DFT results

1. cesium sodium tin antimonide (CsNaSn₂Sb₂) (P3̄m1): LAK DOS near E_F (about ±0.2 eV) 0.464 states/eV per atom